HSE06 on r²SCAN+rVV10 geometries predicts that a free-standing (100) film of 8 cation layers cut from tetragonal (P42/nmc) ZrO2 (indexed on a 3.6 × 3.6 × 5.2 Å cell, bare) (remark: not checked against measurements) has a bulk energy difference ΔE, parent phase minus monoclinic (P21/c) phase of 95.3 meV per cation. LDA on r²SCAN+rVV10 geometries gives a Pca2_1 HfO2 (101) slab in vacuum (8 cation layers) (polar axis c, with 1 × (O replaced by NH) on each face per 36 Å² cell) (remark: not checked against measurements) a bulk energy difference ΔE, parent phase minus monoclinic (P21/c) phase of 48.6 meV per cation. one-shot HSE06 on r²SCAN+rVV10 orbitals and geometries predicts that an unsupported (110) nanosheet comprising 4 cationic layers of t-Hf0.5Zr0.5O2 (P42/nmc) (indexed on a 3.6 × 3.6 × 5.2 Å cell, Hf and Zr in alternate planes, bare, held to its symmetry) (remark: not checked against measurements) has a bulk energy difference ΔE, parent phase minus monoclinic (P21/c) phase of 125.9 meV per cation.